rhombohedral CsK₂CeI₆ (R3) by r2SCAN+U => electron density of states mass 25 m_e, effective density of conduction states at 300 K 3.2e+21 per cm³, distance to the next conduction band of its spin 0.00 eV, distance to the conduction bottom of the other spin 0.90 eV, hole density of states mass 18 m_e, effective density of valence states at 300 K 1.8e+21 per cm³
C3H6S4 (P21/c) by r2SCAN+rVV10 => electron density of states mass 5.7 m_e, effective density of conduction states at 300 K 3.4e+20 per cm³, distance to the next conduction band 0.00 eV, hole mass 3.9 m_e, hole density of states mass 5.3 m_e, effective density of valence states at 300 K 3.1e+20 per cm³
rhombohedral Na₃Ag₃CdBr₈ (R-3m) by r2SCAN+rVV10 => electron density of states mass 0.31 m_e, effective density of conduction states at 300 K 4.3e+18 per cm³, distance to the next conduction band 0.77 eV, hole mass 3.2 m_e, hole density of states mass 8.7 m_e, effective density of valence states at 300 K 6.5e+20 per cm³
cubic Au₃TaSe₄ (P-43m) by r2SCAN+rVV10 => electron density of states mass 0.20 m_e, effective density of conduction states at 300 K 2.2e+18 per cm³, distance to the next conduction band 1.30 eV, hole mass 0.58 m_e, hole density of states mass 1.2 m_e, effective density of valence states at 300 K 3.5e+19 per cm³